Simulation summary

| formula | space group | case | method | remark | result |
|---|---|---|---|---|---|
| LaZn<sub>3</sub>As<sub>3</sub> | No. 62 | at 300 K | r2SCAN | - | size of cubic forces relative to harmonic forces in per cent for classical thermal motion 23; percentage share of four-phonon interactions in the scattering of heat-conducting phonons 8; coherences' conductivity κ<sub>C</sub> as a percentage of total lattice thermal conductivity 13 |
| Ag<sub>5</sub>AuF<sub>6</sub> | No. 12 | hole carriers | r2SCAN + spin-orbit coupling | The undoped crystal's own electrons and holes change the coefficient by 10 μV/K or more up to 10¹⁸ per cm³ at 600 K and up to 10²⁰ at 900 K, and the second set's often at heavier doping and lower temperature too. Those values, of which some even have their sign reversed, hang on the gap, and on giving electrons and holes the same relaxation time. r2SCAN usually makes a gap too narrow. HSE06 gives these bands a gap of 1.76 eV | Seebeck coefficient (1e+18 cm⁻³ doping, 600 K) 452 μV K⁻¹; Seebeck coefficient (1e+19 cm⁻³ doping, 600 K) 564 μV K⁻¹; Seebeck coefficient (1e+20 cm⁻³ doping, 600 K) 371 μV K⁻¹; Seebeck coefficient (1e+21 cm⁻³ doping, 600 K) 184 μV K⁻¹ |
| BaSn<sub>2</sub>O<sub>3</sub> | No. 5 | - | r2SCAN | signs depend on the cell's orientation | Pockels tensor component r<sub>22</sub> 3.25 pm/V; Pockels tensor component r<sub>41</sub> 3.19 pm/V; Pockels tensor component r<sub>12</sub> 3.05 pm/V; Pockels tensor component r<sub>61</sub> -2.15 pm/V; Pockels tensor component r<sub>32</sub> 2.08 pm/V; Pockels tensor component r<sub>63</sub> 1.10 pm/V |
| Ca<sub>2</sub>IrPdZn | No. 44 | - | PBEsol + spin-orbit coupling | - | plasma frequency 4.0 eV; root mean square electron velocity on the Fermi surface 0.56 ×10⁶ m/s; spin-summed density of states at the Fermi energy 0.39 per eV per atom; λ 0.22; transport electron-phonon coupling constant 0.21; λ<sub>tr</sub>-weighted median phonon energy 12 meV |
| FeTa2S6 | Cm | at 300 K | r2SCAN+rVV10 | - | frequency ω at which the normalized cumulative κ<sub>L</sub> of 100 nm grains reaches 50% 67 1/cm; frequency ω at which the normalized cumulative κ<sub>L</sub> of 100 nm grains reaches 90% 138 1/cm |
| GaO | Imm2 | - | r2SCAN | - | optical dielectric constant 4.10; lattice contribution to the static dielectric constant 3.51; refractive index 2.03; birefringence δ 0.260; normal-incidence reflectance below the band gap 0.115; electronic polarizability α<sub>e</sub> 3.71 Å³ per formula unit |
| BaCu<sub>2</sub>SnSeS<sub>3</sub> | No. 1 | at 300 K | r2SCAN+rVV10 | - | median phonon MFP for thermal transport 20 nm; median v<sub>g</sub> (heat carriers) 1.7 km s⁻¹; median lifetime of the phonons responsible for heat conduction 10 ps |
| DyTiO3Cl | C2/m | - | HSE06 | - | optical dielectric constant 4.03; refractive index 2.01; birefringence δ 0.099; normal-incidence reflectance below the band gap 0.112; electronic polarizability α<sub>e</sub> 10.7 Å³ per formula unit |
| Sr<sub>4</sub>Mn<sub>3</sub>Ge<sub>3</sub>O<sub>15</sub> | No. 176 | - | r2SCAN+U | has imaginary modes | softest phonon mode frequency (negative if unstable) -373 1/cm |
| Ba2YNbO6 | I4/m | at 300 K | r2SCAN | - | frequency ω at which the normalized cumulative κ<sub>L</sub> of 100 nm grains reaches 50% 140 1/cm; frequency ω at which the normalized cumulative κ<sub>L</sub> of 100 nm grains reaches 90% 309 1/cm |
| Ba<sub>2</sub>Ag<sub>2</sub>SeS<sub>2</sub> | No. 12 | - | r2SCAN and r2SCAN+rVV10 | - | ω<sub>LO</sub>,max 277 1/cm |
| La<sub>2</sub>NHTe | No. 119 | at 300 K | r2SCAN | - | frequency ω at which the normalized cumulative κ<sub>L</sub> of 100 nm grains reaches 50% 69 1/cm; frequency ω at which the normalized cumulative κ<sub>L</sub> of 100 nm grains reaches 90% 132 1/cm |